Calculated properties

Task: estimate the r2SCAN+rVV10 result for double perovskite Ca₃WO₆(010) grown on cubic SrTiO₃(110).
Answer: separation work 2.55 J/m², shortest nearest-neighbour distance across the interface 1.86 angstrom and potential step due to the interface dipole -0.325 eV

Task: estimate the r2SCAN+rVV10 result for cubic ScAl₃(100) grown on cubic antiperovskite Ca₃PN(100), fit 2 (remark: this method failed a lab check: work of separation).
Answer: separation work 1.68 J/m²

Task: estimate the r2SCAN+rVV10 result for cubic CsBr(110) grown on rhombohedral AlF₃(101̄4).
Answer: separation work 0.434 J/m², shortest nearest-neighbour distance across the interface 2.45 angstrom and potential step due to the interface dipole -1.72 eV

Task: estimate the r2SCAN+rVV10 result for C-type Lu₂O₃(110) grown on t-HfO₂(100).
Answer: separation work 3.35 J/m², shortest nearest-neighbour distance across the interface 2.07 angstrom and potential step due to the interface dipole -0.856 eV